{"compound": "zinc-blende GaP", "space_group": "F-43m", "system": "Mn on Ga's site, in its lowest form at each charge", "method": "HSE06", "remark": "not checked against measurements", "transition level ε(0/−) measured from the VBM [eV]": 0.23, "pressure coefficient of the (0/-1) transition level relative to the valence band maximum [meV/GPa]": 8, "pressure derivative of the (0/-1) level depth below the conduction-band minimum [meV/GPa]": -28, "experimental value": "GaP (F-43m): defect level above the valence band = 0.4 eV (for Mn, deep acceptor)"}
{"compound": "cubic scandium oxide", "system": "Cu_Sc, lattice site of multiplicity 8 and Wyckoff letter a, bonded to 6 O, bond lengths averaging 2.12 Å", "method": "r2SCAN with HSE06 band edges", "remark": "less sure for a partly filled d or f shell; the carriers may be the host's own; a charge may not be stable; the host's gap may be too narrow; this method missed its lab check", "transition level ε(2+/+) measured from the VBM [eV]": 0.54, "transition level ε(2+/+) measured down from the CBM [eV]": 5.16}
{"compound": "monoclinic gallium oxide", "system": "Rh_Ga, 4i Wyckoff site, 6 O neighbours, mean distance 2.00 Å", "method": "r2SCAN with HSE06 band edges", "remark": "less sure for a partly filled d or f shell; the host's gap may be too narrow", "transition level ε(+/0) measured from the VBM [eV]": 1.81, "transition level ε(+/0) measured down from the CBM [eV]": 2.39}
{"compound": "diamond cubic silicon", "space_group": "Fd-3m", "system": "(Ga_Si–Pt_Si) defect complex, spin state with total moment 0 μB for defect charge +1 and 1 μB for defect charge 0", "method": "HISS", "remark": "this method missed its lab check", "transition level ε(+/0) measured from the VBM [eV]": 0.53, "transition level ε(+/0) measured down from the CBM [eV]": 0.89}
{"compound": "4H-SiC", "space_group": "P63mc", "system": "K on Si's site, on the 2a site with 4 C neighbours at a mean 1.88 Å", "method": "G0W0 from r2SCAN + r2SCAN relaxation energies", "remark": "an unsure finite-size correction; the host's gap may be too narrow; not converged with the cell's size; not checked against measurements", "transition level ε(2−/3−) measured from the VBM [eV]": 2.67}
{"compound": "w-aluminum nitride", "system": "(B_Al–Li_Al) defect complex, most favourable atomic arrangement for each defect charge", "method": "HSE06", "remark": "not checked against measurements", "transition level ε(−/2−) measured from the VBM [eV]": 2.05, "pressure coefficient of the (-1/-2) transition level relative to the valence band maximum [meV/GPa]": -1, "pressure derivative of the (-1/-2) level depth below the conduction-band minimum [meV/GPa]": 45}
{"compound": "Ti_Pt defect in a free-standing 1T-PtSe2 monolayer", "method": "r2SCAN+rVV10", "remark": "such values missed their lab check", "transition level ε(+/0) measured from the VBM [eV]": -0.18, "transition level ε(+/0) measured down from the CBM [eV]": 1.75, "defect level ε(+1/0) with respect to the vacuum level [eV]": -6.13, "transition level ε(0/−) measured from the VBM [eV]": 1.71, "transition level ε(0/−) measured down from the CBM [eV]": -0.14, "defect level ε(0/-1) with respect to the vacuum level [eV]": -4.24}
{"compound": "rutile GeO2", "space_group": "P42/mnm", "system": "F on O's site next to a vacancy of O, in its lowest form at each charge", "method": "DD-r2SCAN", "remark": "the pair may not be bound; its two charges lie on unlike sites or axes; not checked against measurements", "transition level ε(3+/+) measured from the VBM [eV]": 2.81, "pressure coefficient of the (+3/+1) transition level relative to the valence band maximum [meV/GPa]": -7, "pressure derivative of the (+3/+1) level depth below the conduction-band minimum [meV/GPa]": 59}
{"compound": "W on Zr's site in free-standing monolayer 1T-ZrS2", "method": "HSE06", "remark": "such values missed their lab check", "transition level ε(2+/+) measured from the VBM [eV]": 0.48, "transition level ε(2+/+) measured down from the CBM [eV]": 1.57, "defect level ε(+2/+1) with respect to the vacuum level [eV]": -6.62, "transition level ε(+/0) measured from the VBM [eV]": 0.93, "transition level ε(+/0) measured down from the CBM [eV]": 1.12, "defect level ε(+1/0) with respect to the vacuum level [eV]": -6.18}
{"compound": "Be dissolved interstitially in a-SiCN:H with 39% H", "system": "averaged over cells with only the lowest-energy site of each counted", "method": "DD-PBE0 on r2SCAN geometries", "remark": "not checked against measurements; the glass is a bond-switching model", "transition level ε(2+/0) measured from the VBM [eV]": 2.13}
{"compound": "carbon (C)", "space_group": "Fd-3m", "system": "Sc_C, most favourable atomic arrangement for each defect charge", "method": "HSE06", "remark": "the spin is unsure", "transition level ε(+/0) measured from the VBM [eV]": 0.78, "pressure coefficient of the (+1/0) transition level relative to the valence band maximum [meV/GPa]": 1, "pressure derivative of the (+1/0) level depth below the conduction-band minimum [meV/GPa]": 4}
{"compound": "t-hafnium oxide", "system": "W_i", "method": "G0W0 from r2SCAN + r2SCAN relaxation energies", "remark": "a lower state may be missing; spin-orbit coupling matters here, and is left out; less sure for a partly filled d or f shell; the host's gap may be too narrow; not converged with the cell's size; not checked against measurements", "transition level ε(4+/2+) measured from the VBM [eV]": 3.35}